| Crystal | Space group | Case | Theory | Remark | Quadrupole coupling eQVzz/h of ⁶⁹Ga [MHz] | Field-gradient asymmetry η |
|---|---|---|---|---|---|---|
| wurtzite GaN | P63mc, No. 186 | Ti_Ga, charge 0, spin 1/2, about Cs symmetry, nucleus: Ga with 4 N at 1.94 to 1.95 Å, 3.2 Å from the atom with the most spin, mean of 2 alike | HSE06 | the sign means little, as η is near 1 | 2.89 | 0.99 |